HSE06 ΔSCF on r²SCAN+rVV10 geometries gives a Si atom (bonded to 2 Cl, and to O of the surface) of intact adsorbed SiCl2 on α-cristobalite SiO2(101) with 2.4 OSiMe3 and 2.4 OH per nm² (coverage 0.61 per nm²) (remark: not checked against measurements; one of several forms of this termination; at best metastable, as a reacted form is lower) a Si 2p3/2 CLS relative to Si coordinated to 2 Cl in an isolated SiCl2 molecule of -2.29 eV.
optB86b-vdW on r²SCAN geometries gives vacancy-assisted Ag migration in ScAl [Pm-3m, no. 221] (on Al's site, paired with a vacancy of Al, rich limits set by the pure elements or spontaneous vacancies, ignoring other compounds) (remark: the same calculation in r2SCAN missed its lab check; the whole cell distorts, so it may depend on the cell's size; an upper bound; diffusion in real samples may be far faster) a diffusion activation energy at the equilibrium vacancy concentration under Sc-rich conditions of 2.96 eV and a diffusion activation energy at the equilibrium vacancy concentration under Al-rich conditions of 3.91 eV.